| Crystal | Method | Remark | Result |
|---|---|---|---|
| a-Ge0.1As0.4Te0.5 | r2SCAN+rVV10 | a learned potential made the glass | harmonic heat capacity (500 K) 0.243 J/(g K); harmonic heat capacity (600 K) 0.244 J/(g K) |
| B19Co19Fe62 amorphous alloy | r2SCAN | a learned potential made the glass | harmonic heat capacity (500 K) 0.492 J/(g K); harmonic heat capacity (600 K) 0.500 J/(g K) |
| a-Si0.12C0.78N0.1 (2.851 g/cm3) | r2SCAN+rVV10 | a learned potential made the glass; the alloy has partly unmixed | harmonic heat capacity (500 K) 1.14 J/(g K); harmonic heat capacity (600 K) 1.27 J/(g K) |
| a-Hf0.7Al0.3OxNy (N/(N+O) = 0.5) | r2SCAN+rVV10 | a learned potential made the glass | harmonic heat capacity (500 K) 0.348 J/(g K); harmonic heat capacity (600 K) 0.362 J/(g K) |
| a-Sn0.65Zn0.22W0.13O1.91 | r2SCAN+rVV10 | a learned potential made the glass | harmonic heat capacity (100 K) 0.162 J/(g K); harmonic heat capacity (150 K) 0.239 J/(g K); harmonic heat capacity (200 K) 0.297 J/(g K); harmonic heat capacity (250 K) 0.342 J/(g K); harmonic heat capacity (300 K) 0.375 J/(g K); harmonic heat capacity (400 K) 0.417 J/(g K) |
| Hf0.7Cu0.3 amorphous alloy | r2SCAN | a learned potential made the glass | harmonic heat capacity (100 K) 0.134 J/(g K); harmonic heat capacity (150 K) 0.153 J/(g K); harmonic heat capacity (200 K) 0.161 J/(g K); harmonic heat capacity (250 K) 0.165 J/(g K); harmonic heat capacity (300 K) 0.168 J/(g K); harmonic heat capacity (400 K) 0.170 J/(g K) |
| amorphous Ti55Hf45 oxide | r2SCAN+rVV10 | a learned potential made the glass | harmonic heat capacity (100 K) 0.151 J/(g K); harmonic heat capacity (150 K) 0.237 J/(g K); harmonic heat capacity (200 K) 0.306 J/(g K); harmonic heat capacity (250 K) 0.358 J/(g K); harmonic heat capacity (300 K) 0.397 J/(g K); harmonic heat capacity (400 K) 0.447 J/(g K) |
| a-Si47Te53 | r2SCAN+rVV10 | a learned potential made the glass | harmonic heat capacity (100 K) 0.181 J/(g K); harmonic heat capacity (150 K) 0.223 J/(g K); harmonic heat capacity (200 K) 0.250 J/(g K); harmonic heat capacity (250 K) 0.267 J/(g K); harmonic heat capacity (300 K) 0.278 J/(g K); harmonic heat capacity (400 K) 0.290 J/(g K) |
| a-Al0.65Si0.35OxNy (N/(N+O) = 0.18) | r2SCAN+rVV10 | a learned potential made the glass | harmonic heat capacity (100 K) 0.219 J/(g K); harmonic heat capacity (150 K) 0.386 J/(g K); harmonic heat capacity (200 K) 0.534 J/(g K); harmonic heat capacity (250 K) 0.659 J/(g K); harmonic heat capacity (300 K) 0.760 J/(g K); harmonic heat capacity (400 K) 0.905 J/(g K) |
| a-Al0.89Nb0.11O1.61 | r2SCAN+rVV10 | a learned potential made the glass | harmonic heat capacity (500 K) 0.908 J/(g K); harmonic heat capacity (600 K) 0.956 J/(g K) |
| amorphous Hf59Si30Al11 oxide | r2SCAN+rVV10 | a learned potential made the glass | harmonic heat capacity (100 K) 0.139 J/(g K); harmonic heat capacity (150 K) 0.208 J/(g K); harmonic heat capacity (200 K) 0.265 J/(g K); harmonic heat capacity (250 K) 0.310 J/(g K); harmonic heat capacity (300 K) 0.345 J/(g K); harmonic heat capacity (400 K) 0.393 J/(g K) |
| a-As47Te53 | r2SCAN+rVV10 | a learned potential made the glass | harmonic heat capacity (100 K) 0.187 J/(g K); harmonic heat capacity (150 K) 0.213 J/(g K); harmonic heat capacity (200 K) 0.225 J/(g K); harmonic heat capacity (250 K) 0.231 J/(g K); harmonic heat capacity (300 K) 0.234 J/(g K); harmonic heat capacity (400 K) 0.238 J/(g K) |
| a-Ge22S48Si24Te6 | r2SCAN+rVV10 | a learned potential made the glass | harmonic heat capacity (100 K) 0.266 J/(g K); harmonic heat capacity (150 K) 0.350 J/(g K); harmonic heat capacity (200 K) 0.406 J/(g K); harmonic heat capacity (250 K) 0.443 J/(g K); harmonic heat capacity (300 K) 0.468 J/(g K); harmonic heat capacity (400 K) 0.498 J/(g K) |
| B5Fe70P18Si7 amorphous alloy | r2SCAN | a learned potential made the glass | harmonic heat capacity (500 K) 0.505 J/(g K); harmonic heat capacity (600 K) 0.512 J/(g K) |
| a-Ga0.23La0.22Te0.55O1.775 | r2SCAN+rVV10 | a learned potential made the glass | harmonic heat capacity (100 K) 0.187 J/(g K); harmonic heat capacity (150 K) 0.257 J/(g K); harmonic heat capacity (200 K) 0.308 J/(g K); harmonic heat capacity (250 K) 0.346 J/(g K); harmonic heat capacity (300 K) 0.374 J/(g K); harmonic heat capacity (400 K) 0.410 J/(g K) |
| B33Co14Fe53 amorphous alloy | r2SCAN | a learned potential made the glass | harmonic heat capacity (100 K) 0.226 J/(g K); harmonic heat capacity (150 K) 0.335 J/(g K); harmonic heat capacity (200 K) 0.408 J/(g K); harmonic heat capacity (250 K) 0.457 J/(g K); harmonic heat capacity (300 K) 0.491 J/(g K); harmonic heat capacity (400 K) 0.532 J/(g K) |
| a-Al0.35Ti0.07Te0.58O1.825 | r2SCAN+rVV10 | a learned potential made the glass | harmonic heat capacity (500 K) 0.532 J/(g K); harmonic heat capacity (600 K) 0.552 J/(g K) |
| a-Sn0.29In0.28Ga0.26Si0.17O1.73 | r2SCAN+rVV10 | a learned potential made the glass | harmonic heat capacity (500 K) 0.508 J/(g K); harmonic heat capacity (600 K) 0.528 J/(g K) |
| a-(SiO2)0.5(Na2O)0.5 | r2SCAN+rVV10 | a learned potential made the glass; the cells have voids | harmonic heat capacity (100 K) 0.417 J/(g K); harmonic heat capacity (150 K) 0.599 J/(g K); harmonic heat capacity (200 K) 0.727 J/(g K); harmonic heat capacity (250 K) 0.822 J/(g K); harmonic heat capacity (300 K) 0.895 J/(g K); harmonic heat capacity (400 K) 0.997 J/(g K) |
| amorphous Co57B32P11 | r2SCAN | a learned potential made the glass | harmonic heat capacity (100 K) 0.214 J/(g K); harmonic heat capacity (150 K) 0.327 J/(g K); harmonic heat capacity (200 K) 0.405 J/(g K); harmonic heat capacity (250 K) 0.459 J/(g K); harmonic heat capacity (300 K) 0.496 J/(g K); harmonic heat capacity (400 K) 0.541 J/(g K) |
| a-Ga0.68In0.25Zn0.07O1.465 | r2SCAN+rVV10 | a learned potential made the glass | harmonic heat capacity (100 K) 0.194 J/(g K); harmonic heat capacity (150 K) 0.284 J/(g K); harmonic heat capacity (200 K) 0.354 J/(g K); harmonic heat capacity (250 K) 0.407 J/(g K); harmonic heat capacity (300 K) 0.447 J/(g K); harmonic heat capacity (400 K) 0.498 J/(g K) |
| a-Si0.84H0.08N0.08 (2.337 g/cm3) | r2SCAN+rVV10 | a learned potential made the glass | harmonic heat capacity (100 K) 0.290 J/(g K); harmonic heat capacity (150 K) 0.460 J/(g K); harmonic heat capacity (200 K) 0.590 J/(g K); harmonic heat capacity (250 K) 0.683 J/(g K); harmonic heat capacity (300 K) 0.749 J/(g K); harmonic heat capacity (400 K) 0.833 J/(g K) |
| a-As40Se43Te17 | r2SCAN+rVV10 | a learned potential made the glass | harmonic heat capacity (500 K) 0.287 J/(g K); harmonic heat capacity (600 K) 0.288 J/(g K) |
| a-Si0.58Al0.42OxNy (N/(N+O) = 0.18) | r2SCAN+rVV10 | a learned potential made the glass | harmonic heat capacity (500 K) 0.985 J/(g K); harmonic heat capacity (600 K) 1.05 J/(g K) |